FeNiPdPt (space group I-4m2) / DFT (r2SCAN) / nearest neighbours (Fe–Pd): 2.64 Å / nearest neighbours (Fe–Pt): 2.64 Å / nearest neighbours (Ni–Pd): 2.64 Å
Rh8Zn (space group I4/mmm) / DFT (r2SCAN) / nearest neighbours (Rh–Rh): 2.68 Å / nearest neighbours (Rh–Zn): 2.70 Å